Calculated properties

Task: estimate the r2SCAN+rVV10 result for a surface O atom (bonded to 2 Hf, and to Al of the adsorbate; 0.2 Å below the adsorbate-free surface's top heavy atom) beside intact adsorbed AlCl3 on surface-hydroxylated m-HfO2(001) (7.6 OH_br/nm²) (adsorbate coverage of 0.95 per nm²) (remark: at best metastable, as a reacted form is lower).
Answer: bond length O-Hf 2.10 Å and bond length O-Al (to the adsorbate) 1.76 Å